Computed values

Pt₃In₂ (space group #194) by DFT-r2SCAN → 5d-projected electron count per Pt site in the occupied bands 9.0, mean energy of the filled platinum 5d states measured from the Fermi level -3.16 eV, 5s-projected electron count per In site in the occupied bands 1.2, mean energy of the filled indium 5s states measured from the Fermi level -5.87 eV, 5p-projected electron count per In site in the occupied bands 1.9, mean energy of the filled indium 5p states measured from the Fermi level -3.99 eV
Ca₃Mg₂Au₂P₄ (space group #164) by DFT-r2SCAN → 5d-projected electron count per Au site in the occupied bands 9.6, mean energy of the filled gold 5d states measured from the Fermi level -5.92 eV, 3p-projected electron count per P site in the occupied bands 4.8, mean energy of the filled phosphorus 3p states measured from the Fermi level -3.57 eV
Ag5Ge2Te7 (space group C2) by r2SCAN+rVV10 → 4d-projected electron count per Ag site in the occupied bands 9.8, mean energy of the filled silver 4d states measured from the Fermi level -4.08 eV, 4s-projected electron count per Ge site in the occupied bands 1.4, mean energy of the filled germanium 4s states measured from the Fermi level -9.46 eV, 4p-projected electron count per Ge site in the occupied bands 2.4, 5s-projected electron count per Te site in the occupied bands 1.8
YPd2Ga (space group R-3m) by DFT-r2SCAN → 4d-projected electron count per Y site in the occupied bands 1.9, mean energy of the filled yttrium 4d states measured from the Fermi level -2.66 eV, 4d-projected electron count per Pd site in the occupied bands 9.3, mean energy of the filled palladium 4d states measured from the Fermi level -3.44 eV, 4s-projected electron count per Ga site in the occupied bands 1.2, mean energy of the filled gallium 4s states measured from the Fermi level -6.91 eV
SrNiRhGe₂ (space group #119) by DFT-r2SCAN → 4p-projected electron count per Ge site in the occupied bands 3.1, mean energy of the filled germanium 4p states measured from the Fermi level -3.28 eV
TlVSbI₆ (space group #149) by r2SCAN+U+rVV10 → 6s-projected electron count per Tl site in the occupied bands 2.0, Tl 6s-band center vs. VBM (occupied states) -4.41 eV, 6p-projected electron count per Tl site in the occupied bands 1.0, 3d-projected electron count per V site in the occupied bands 3.7, V 3d-band center vs. VBM (occupied states) -0.86 eV, 5s-projected electron count per Sb site in the occupied bands 2.0
PbNi₆Mn₂Te₃O₁₈ (space group #176) by r2SCAN+U → 3d-projected electron count per Mn site in the occupied bands 5.2, Mn 3d-band center vs. VBM (occupied states) -2.09 eV, 5s-projected electron count per Te site in the occupied bands 0.7, Te 5s-band center vs. VBM (occupied states) -10.25 eV, 5p-projected electron count per Te site in the occupied bands 1.3, Te 5p-band center vs. VBM (occupied states) -6.14 eV
Ba3AuIn (space group Fmmm) by DFT-r2SCAN → 5p-projected electron count per In site in the occupied bands 3.1, mean energy of the filled indium 5p states measured from the Fermi level -1.00 eV
ThPu₂N₄ (space group #63) by DFT-r2SCAN → 5f-projected electron count per Pu site in the occupied bands 5.0, mean energy of the filled plutonium 5f states measured from the Fermi level -1.38 eV, 2p-projected electron count per N site in the occupied bands 3.8, mean energy of the filled nitrogen 2p states measured from the Fermi level -2.85 eV
CuPdTe4 (space group P2/m) by r2SCAN+rVV10 → 5p-projected electron count per Te site in the occupied bands 4.2, mean energy of the filled tellurium 5p states measured from the Fermi level -3.30 eV
TiNb4Mo (space group P-3m1) by DFT-r2SCAN → 3d-projected electron count per Ti site in the occupied bands 2.7, mean energy of the filled titanium 3d states measured from the Fermi level -1.30 eV, 4d-projected electron count per Nb site in the occupied bands 4.3, mean energy of the filled niobium 4d states measured from the Fermi level -1.74 eV, 4d-projected electron count per Mo site in the occupied bands 5.3, mean energy of the filled molybdenum 4d states measured from the Fermi level -1.77 eV
Ag2Au9In (space group P4/mmm) by DFT-r2SCAN → 5p-projected electron count per In site in the occupied bands 2.4, mean energy of the filled indium 5p states measured from the Fermi level -4.43 eV
BaSnOTe (space group Pnma) by r2SCAN+rVV10 → 5p-projected electron count per Ba site in the occupied bands 5.9, Ba 5p-band center vs. VBM (occupied states) -12.67 eV, 5s-projected electron count per Sn site in the occupied bands 1.7, Sn 5s-band center vs. VBM (occupied states) -5.72 eV, 5p-projected electron count per Sn site in the occupied bands 1.7, Sn 5p-band center vs. VBM (occupied states) -3.19 eV
La₂O(CN₂)₂ (space group #15) by DFT-r2SCAN → 2p-projected electron count per O site in the occupied bands 4.8, O 2p-band center vs. VBM (occupied states) -1.84 eV, 2p-projected electron count per N site in the occupied bands 3.8, N 2p-band center vs. VBM (occupied states) -2.92 eV
TiP2O7 (space group C2/c) by DFT-r2SCAN → 3d-projected electron count per Ti site in the occupied bands 1.9, Ti 3d-band center vs. VBM (occupied states) -3.76 eV, 3p-projected electron count per P site in the occupied bands 1.1, P 3p-band center vs. VBM (occupied states) -5.30 eV, 2p-projected electron count per O site in the occupied bands 5.0, O 2p-band center vs. VBM (occupied states) -2.84 eV
MgCoRh₂N (space group #123) by DFT-r2SCAN → 3d-projected electron count per Co site in the occupied bands 7.7, mean energy of the filled cobalt 3d states measured from the Fermi level -2.64 eV, 4d-projected electron count per Rh site in the occupied bands 8.3, mean energy of the filled rhodium 4d states measured from the Fermi level -2.77 eV, 2p-projected electron count per N site in the occupied bands 4.1, mean energy of the filled nitrogen 2p states measured from the Fermi level -7.07 eV
Sc₃Hf₂NbN₆ (space group #12) by DFT-r2SCAN → 3d-projected electron count per Sc site in the occupied bands 1.5, mean energy of the filled scandium 3d states measured from the Fermi level -4.14 eV, 5d-projected electron count per Hf site in the occupied bands 2.2, mean energy of the filled hafnium 5d states measured from the Fermi level -4.83 eV, 4d-projected electron count per Nb site in the occupied bands 3.5, mean energy of the filled niobium 4d states measured from the Fermi level -3.70 eV
Sc₂Ru₃Sn (space group #65) by DFT-r2SCAN → 3d-projected electron count per Sc site in the occupied bands 1.8, mean energy of the filled scandium 3d states measured from the Fermi level -1.89 eV, 4d-projected electron count per Ru site in the occupied bands 7.6, mean energy of the filled ruthenium 4d states measured from the Fermi level -1.74 eV, 5s-projected electron count per Sn site in the occupied bands 1.2, mean energy of the filled tin 5s states measured from the Fermi level -8.30 eV
C₁₅H₁₂N₂O (space group #2) by r2SCAN+rVV10 → 2p-projected electron count per C site in the occupied bands 2.8, C 2p-band center vs. VBM (occupied states) -4.64 eV, 1s-projected electron count per H site in the occupied bands 0.7, H 1s-band center vs. VBM (occupied states) -5.41 eV, 2p-projected electron count per O site in the occupied bands 4.1, O 2p-band center vs. VBM (occupied states) -4.89 eV
Pd6Te (space group R-3m) by DFT-r2SCAN → 4d-projected electron count per Pd site in the occupied bands 9.3, mean energy of the filled palladium 4d states measured from the Fermi level -2.58 eV, 5s-projected electron count per Te site in the occupied bands 1.7, mean energy of the filled tellurium 5s states measured from the Fermi level -12.73 eV, 5p-projected electron count per Te site in the occupied bands 3.8, mean energy of the filled tellurium 5p states measured from the Fermi level -5.48 eV
Y6Ga2Al (space group P-62m) by DFT-r2SCAN → 3p-projected electron count per Al site in the occupied bands 2.6, mean energy of the filled aluminum 3p states measured from the Fermi level -1.33 eV
Pd₂SnGe (space group #14) by DFT-r2SCAN → 4s-projected electron count per Ge site in the occupied bands 1.5, mean energy of the filled germanium 4s states measured from the Fermi level -8.93 eV, 4p-projected electron count per Ge site in the occupied bands 2.6, mean energy of the filled germanium 4p states measured from the Fermi level -3.86 eV
Y₂BiH₃ (space group #12) by DFT-r2SCAN → 4d-projected electron count per Y site in the occupied bands 2.0, Y 4d-band center vs. VBM (occupied states) -3.60 eV, 6s-projected electron count per Bi site in the occupied bands 1.6, Bi 6s-band center vs. VBM (occupied states) -11.03 eV, 6p-projected electron count per Bi site in the occupied bands 3.8, Bi 6p-band center vs. VBM (occupied states) -2.40 eV
Rb₂Li₃I₅ (space group #12) by r2SCAN+rVV10 → 4p-projected electron count per Rb site in the occupied bands 6.0, Rb 4p-band center vs. VBM (occupied states) -9.78 eV, 5p-projected electron count per I site in the occupied bands 5.7, I 5p-band center vs. VBM (occupied states) -1.07 eV
Cu₈Zn₂Ga (space group #12) by DFT-r2SCAN → 4p-projected electron count per Ga site in the occupied bands 2.9, mean energy of the filled gallium 4p states measured from the Fermi level -4.11 eV
Ce₂Ir₅B₂ (space group #166) by DFT-r2SCAN → 5d-projected electron count per Ce site in the occupied bands 2.4, mean energy of the filled cerium 5d states measured from the Fermi level -2.97 eV, 4f-projected electron count per Ce site in the occupied bands 1.1, mean energy of the filled cerium 4f states measured from the Fermi level -0.87 eV, 5d-projected electron count per Ir site in the occupied bands 7.8, mean energy of the filled iridium 5d states measured from the Fermi level -3.32 eV
YHfPd2 (space group R-3m) by DFT-r2SCAN → 4d-projected electron count per Y site in the occupied bands 2.0, mean energy of the filled yttrium 4d states measured from the Fermi level -2.23 eV, 5d-projected electron count per Hf site in the occupied bands 2.8, mean energy of the filled hafnium 5d states measured from the Fermi level -2.37 eV, 4d-projected electron count per Pd site in the occupied bands 9.2, mean energy of the filled palladium 4d states measured from the Fermi level -3.67 eV
YMgAu2Al2 (space group P-3m1) by DFT-r2SCAN → 4d-projected electron count per Y site in the occupied bands 2.1, mean energy of the filled yttrium 4d states measured from the Fermi level -2.31 eV, 5d-projected electron count per Au site in the occupied bands 9.6, mean energy of the filled gold 5d states measured from the Fermi level -5.54 eV, 3p-projected electron count per Al site in the occupied bands 2.7, mean energy of the filled aluminum 3p states measured from the Fermi level -3.06 eV
orthorhombic LaGaO3 (space group Pnma) by DFT-r2SCAN → 5d-projected electron count per La site in the occupied bands 1.1, La 5d-band center vs. VBM (occupied states) -2.21 eV, 4f-projected electron count per La site in the occupied bands 0.2, La 4f-band center vs. VBM (occupied states) -1.41 eV, 4s-projected electron count per Ga site in the occupied bands 0.5, Ga 4s-band center vs. VBM (occupied states) -5.75 eV
PdAuSn4 (space group P4/mmm) by DFT-r2SCAN → 4d-projected electron count per Pd site in the occupied bands 9.3, mean energy of the filled palladium 4d states measured from the Fermi level -3.73 eV, 5d-projected electron count per Au site in the occupied bands 9.6, mean energy of the filled gold 5d states measured from the Fermi level -5.45 eV, 5s-projected electron count per Sn site in the occupied bands 1.6, mean energy of the filled tin 5s states measured from the Fermi level -7.22 eV
Rb4PbP2Se8 (space group Ibam) by r2SCAN+rVV10 → 4p-projected electron count per Se site in the occupied bands 4.7, Se 4p-band center vs. VBM (occupied states) -1.76 eV
K2PrI5 (space group Pnma) by r2SCAN+rVV10 → 3p-projected electron count per K site in the occupied bands 6.0, K 3p-band center vs. VBM (occupied states) -12.72 eV, 5d-projected electron count per Pr site in the occupied bands 1.8, 5p-projected electron count per I site in the occupied bands 5.5, I 5p-band center vs. VBM (occupied states) -1.23 eV